Calculated properties

[r²SCAN+rVV10] hydroxylated wurtzite ZnO(0001) with a bridging OH density of 5.6 × 10¹⁴ cm⁻², Ga atom (in C4H12GaN2; bonded to 2 N, and to 2 O of the surface) of the adsorbed product of the step O-H* + Ga(NMe2)3 → O-Ga(NMe2)2* + HNMe2, coverage 0.92 per nm² (remark: the slab has an unscreened polarization field; the product may have lower forms): shortest bond length Ga-N = 1.85 Å, longest bond length Ga-N = 2.00 Å, shortest bond length Ga-O (to the surface) = 1.78 Å, longest bond length Ga-O (to the surface) = 1.94 Å, height above the adsorbate-free surface's top heavy atom = 1.4 Å